Simulation summary

Within r2SCAN, CdMg$_2$ZnS$_3$Se (space group Cm, No. 8) ((001)-plane biaxial strain: -1.2%) is found to have a directional harmonic mean hole mass ⟨1/m$_h$*⟩⁻¹ of 0.543 m₀, an E$_{strained}$ − E$_{unstrained}$ of 1.318 meV per atom and a mean in-plane stress σ$_∥$ (positive = tensile) of -0.732 GPa. ordered Ge$_{0.3}$Si$_{0.7}$ (space group R3m, No. 160) was studied in GFN1-xTB (tight binding) (remark: doubtful: the gap is so narrow that the bands may be inverted), where its directional harmonic mean hole mass ⟨1/m$_h$*⟩⁻¹ equals 0.214 m₀. Within LDA, SnO2 (space group P3221) (remark: doubtful) is found to have a directional harmonic mean hole mass ⟨1/m$_h$*⟩⁻¹ of 0.985 m₀. Within PBEsol, Ag$_2$PbGeSe$_4$ (space group I-4, No. 82) is found to have a directional harmonic mean hole mass ⟨1/m$_h$*⟩⁻¹ of 0.573 m₀. rhombohedral ordered Ba₀.₅Sr₀.₅HfO₃ (space group R3m) (constrained to the BaSrTi₂O₆ lattice) was studied in PBE, where its directional harmonic mean hole mass ⟨1/m$_h$*⟩⁻¹ equals 1.161 m₀. Na$_2$SnWO$_6$ (space group R-3, No. 148) was studied in r2SCAN, where its directional harmonic mean hole mass ⟨1/m$_h$*⟩⁻¹ equals 3.132 m₀. willemite-II Si3N4 (space group I-43d) (-0.75% uniaxial strain along [111]) was studied in PBEsol, where its directional harmonic mean hole mass ⟨1/m$_h$*⟩⁻¹ equals 1.284 m₀, its E$_{strained}$ − E$_{unstrained}$ equals 0.928 meV per atom and its uniaxial tensile stress (negative in compression) equals -3.870 GPa. Sr$_4$Nb$_2$O$_9$ (space group P-3m1, No. 164) (with the lattice vectors of Ba$_4$Nb$_2$O$_9$) was studied in SCAN (remark: doubtful), where its directional harmonic mean hole mass ⟨1/m$_h$*⟩⁻¹ equals 2.036 m₀. Within PBEsol, Cd$_6$Se$_5$Te (space group Cm, No. 8) ((100)-plane biaxial strain: +0.8%) is found to have a directional harmonic mean hole mass ⟨1/m$_h$*⟩⁻¹ of 0.196 m₀. Hf$_2$ZrSiO$_8$ (space group Amm2, No. 38) was studied in PBEsol, where its directional harmonic mean hole mass ⟨1/m$_h$*⟩⁻¹ equals 2.835 m₀. SnGe$_3$TeSe$_3$ (space group Pm, No. 6) ((001)-plane biaxial strain: +2.4%) was studied in r2SCAN, where its directional harmonic mean hole mass ⟨1/m$_h$*⟩⁻¹ equals 0.527 m₀. BiSi2NbO8 (space group I-4m2) was studied in PBE, where its directional harmonic mean hole mass ⟨1/m$_h$*⟩⁻¹ equals 0.592 m₀. Within PBE, ordered Cd$_{0.5}$Zn$_{0.5}$Br$_2$ (space group P2/m, No. 10) (remark: doubtful) is found to have a directional harmonic mean hole mass ⟨1/m$_h$*⟩⁻¹ of 1.197 m₀. ScAlGa$_2$N$_4$ (space group R3m, No. 160) was studied in PBE+rVV10L, where its directional harmonic mean hole mass ⟨1/m$_h$*⟩⁻¹ equals 0.684 m₀. Within PBEsol, YInN$_2$ (space group P-4m2, No. 115) is found to have a directional harmonic mean hole mass ⟨1/m$_h$*⟩⁻¹ of 0.992 m₀. Mg$_2$Pb$_3$S$_4$Se (space group Imm2, No. 44) was studied in PBEsol, where its directional harmonic mean hole mass ⟨1/m$_h$*⟩⁻¹ equals 0.383 m₀.